Computed values

A C atom (bonded to H and 2 C; C-C 1.37 to 1.41 Å) of intact adsorbed pyrrole on dehydrated amorphous SiO$_2$ surface exposing strained silicon atoms and bearing 1.4 free OH groups per square nanometer (surface concentration Γ = 0.69 nm⁻²) was studied in r2SCAN ΔSCF on r2SCAN+rVV10 geometries (remark: its lab check passed, but had no case like this; one small patch, and a learned potential made the glass; the surface is metastable, as it has a lower form), where its E$_B$(C 1s) (adsorbate-free surface E$_{vac}$ = 0, calibrated to one experimental line) equals 291.40 eV.